* Ruddlesden–Popper Sr<sub>4</sub>Cr<sub>3</sub>O<sub>10</sub>, +1.6% biaxial strain in (001), no Poisson relaxation: PBEsol (remark: not the ground state) density of states within about 0.4 eV of the Fermi energy 0.479 states/eV per atom, spin polarisation in the vicinity of the Fermi level 90.85 %, highest spin moment of any atom 1.878 Bohr magnetons, energy relative to the unstrained structure 6.179 meV atom⁻¹, average in-plane stress (tensile positive) 5.075 GPa